Simulation summary

| Formula | Symmetry | System | Method | Remark | Result |
|---|---|---|---|---|---|
| Zr$_{7}$TaCo$_{2}$Ni$_{2}$ | #35 | - | DFT (PBEsol) | - | formation enthalpy -0.30 eV/atom |
| MgAg$_{2}$Cu | #119 | neutral vacancy on the magnesium sublattice (VMg), supercell of 36 atoms | DFT (PBEsol) | - | D(E) averaged from about 0.4 eV below to about 0.4 eV above E$_{F}$ 0.301 states/eV per atom |
| IrO$_{3}$ | #167 | - | DFT (PBEsol) | - | formation enthalpy -0.64 eV/atom |
| Ta$_{7}$Ir$_{6}$ | #166 | substitutional zirconium impurity at the tantalum site (ZrTa) (15-fold site), 1 out of 28 | DFT (r2SCAN) | - | unit cell dimension a 5.261 Å; c-axis length 26.80 Å; ⟨d$_{NN}$⟩ (dopant site, 15-fold coordination) 3.083 Å; relative change in volume per atom 0.410 % |
| Ba3TcO6 | C2/m | (010) surface, 12.0 Å film | DFT (PBEsol) | - | surface energy σ 0.62 J m⁻² |
| TiMo$_{2}$VS$_{8}$ | #156 | - | DFT (r2SCAN) | - | D(E) averaged from about 0.4 eV below to about 0.4 eV above E$_{F}$ 0.195 states/eV per atom; spin polarisation near the Fermi level -19.15 %; maximum local spin moment 0.982 Bohr magnetons |
| TiSn$_{2}$TaSe$_{6}$S$_{2}$ | #6 | - | rev-vdW-DF2 | - | formation enthalpy -0.69 eV/atom |
| Be$_{2}$Ru | #194 | (10$\bar{1}$0)-oriented surface, 11.2 Å slab | DFT (LDA) | doubtful: it includes the strain energy of another functional's geometry | surface energy σ 3.29 J m⁻² |
| Zr$_{5}$Te$_{4}$ | #87 | substitutional hafnium impurity at the zirconium site (HfZr) (7-fold site), 1 out of 15 | optB88-vdW | - | D(E) averaged from about 0.4 eV below to about 0.4 eV above E$_{F}$ 0.684 states/eV per atom |
| SrAl3Si | I4mm | neutral Sr vacancy, 45-atom cell, from the pure elements | DFT (PBEsol) | - | ΔE$_{f}$ 2.42 eV |
| La$_{2}$Cu$_{2}$O$_{5}$ | #55 | (010)-oriented surface, 15.6 Å slab | r²SCAN+D3(BJ) | - | surface energy σ 0.99 J m⁻² |
| ZnIn$_{3}$AsSe$_{4}$ | #1 | substitutional hafnium impurity at the indium site (HfIn) (site 2 of 3), 1 out of 12 | PBEsol0 | - | calculated ε(lowest unoccupied) − ε(highest occupied) 0.000 eV |
| AuSnBi$_{2}$ | #59 | (100)-oriented surface, 7.8 Å slab | PBEsol+D3(BJ) | doubtful: it includes the strain energy of another functional's geometry | surface energy σ 0.87 J m⁻² |
| BaZnAlSi2 | I-4m2 | (100) surface, 4.4 Å film | DFT (r2SCAN) | - | surface energy σ 0.75 J m⁻² |
| MgHfRhGa | F-43m | - | DFT (PBEsol) | - | D(E) averaged from about 0.4 eV below to about 0.4 eV above E$_{F}$ 0.444 states/eV per atom |
| CoIn$_{2}$ | #70 | (100)-oriented surface, 3.9 Å slab | DFT (r2SCAN) | - | D(E) averaged from about 0.2 eV below to about 0.2 eV above E$_{F}$ 0.408 states/eV per atom; maximum local spin moment 1.679 Bohr magnetons |